Calculated properties

We ran r2SCAN+rVV10 on a short-circuited CoAl(110)/wurtzite AlN(0001)/CoAl(110) capacitor (8 cation planes thick, CsCl-type CoAl strained to fit the film, abrupt single-domain model, at the interface that the polarization points away from) (remark: not checked against measurements) and found that its surface density of contacts between the film's N and the electrode's Co is 7.2 per nm², its length of the shortest contact between nitrogen in the film and cobalt in the electrode is 2.06 Å, its average N–Co contact length (N in the film, Co in the electrode) is 2.14 Å, its surface density of contacts between the film's N and the electrode's Al is 4.8 per nm², its length of the shortest contact between nitrogen in the film and aluminum in the electrode is 2.07 Å and its average N–Al contact length (N in the film, Al in the electrode) is 2.07 Å.